Calculated properties

[r2SCAN] gamma-NaAlO2: V/N = 12.4 A^3/atom
[r²SCAN+rVV10] Na2TaNbO4 [No. 51]: total magnetic moment per atom = 0.00 Bohr magnetons per atom
[r2SCAN] Mn3Ga7(110) [No. 12] (remark: perhaps lowered by a distortion): specific surface energy = 0.86 J/m^2
[r²SCAN+rVV10] CsW4Ni20Cu4Te4 [No. 123]: V/N = 15.5 A^3/atom
[r²SCAN+rVV10] K3Hg [No. 63]: formation energy per atom = -0.09 eV atom⁻¹
[HSE06] Ca3Mn2(CN2)5 [No. 12]: calculated minimum direct band gap = 4.32 eV
[a search for hops corrected in HSE06 (with a learned potential, which alone relaxed some or all structures)] Pr2Ti2O5S2 [No. 139]: E_m (H_i, 3D, HSE06) = 1.1 eV
[r²SCAN+rVV10] CoTe3 [No. 14]: bulk modulus B_0 = 59 GPa